Calculated properties

ωB97X-D3(BJ) gives gaseous FeCpMe(CO)2 (name: dicarbonyl(cyclopentadienyl)(methyl)iron) a zero-point energy of 3.838 eV. ωB97X-D3(BJ) predicts that gaseous NiH(dmamp) (name: (1-dimethylamino-2-methyl-2-propoxo)hydridonickel) has a zero-point energy of 5.658 eV. ωB97X-D3(BJ) predicts that gaseous CoEt(CO)4⁺ (doublet, cation of: tetracarbonyl(ethyl)cobalt) has a zero-point energy of 2.675 eV. ωB97X-D3(BJ) gives gaseous TiCl4(thf) (name: tetrachloro(tetrahydrofuran)titanium) a zero-point energy of 3.440 eV. ωB97X-D3(BJ) predicts that gaseous LaH(NMe2)2⁺ (doublet, cation of: bis(dimethylamido)hydridolanthanum) has a zero-point energy of 4.534 eV. ωB97X-D3(BJ) predicts that gaseous AsMe2(NHtBu)⁺ (doublet, cation of: (tert-butylamino)dimethylarsine) has a zero-point energy of 5.841 eV. ωB97X-D3(BJ) gives gaseous V(SMe)4 (name: tetrakis(methanethiolato)vanadium) a zero-point energy of 4.299 eV. ωB97X-D3(BJ) predicts that gaseous ScCl2(OtBu) (name: (tert-butoxo)dichloroscandium) has a zero-point energy of 3.505 eV. ωB97X-D3(BJ) gives gaseous NiCl2(tmeda)⁻ (doublet, rearranged, anion of: dichloro(tetramethylethylenediamine)nickel) a zero-point energy of 6.207 eV. ωB97X-D3(BJ) gives gaseous ScCp2(SiH3) (name: bis(cyclopentadienyl)(silyl)scandium) a zero-point energy of 5.282 eV. ωB97X-D3(BJ) gives gaseous S(NEt2)2 (name: bis(diethylamido)sulfur) a zero-point energy of 7.672 eV. ωB97X-D3(BJ) predicts that gaseous Sc(OH)(OEt)2⁺ (doublet, cation of: diethoxo(hydroxo)scandium) has a zero-point energy of 4.108 eV. ωB97X-D3(BJ) predicts that gaseous SnCl4(PH3)⁻ (doublet, in loosely held pieces, anion of: tetrachloro(phosphine)tin) has a zero-point energy of 0.798 eV. ωB97X-D3(BJ) gives gaseous CoCp(NCMe)⁺ (quartet, rearranged, cation of: (acetonitrile)(cyclopentadienyl)cobalt) a zero-point energy of 3.593 eV. ωB97X-D3(BJ) gives gaseous Co(EtCp)F (name: (ethylcyclopentadienyl)fluorocobalt) a zero-point energy of 3.888 eV.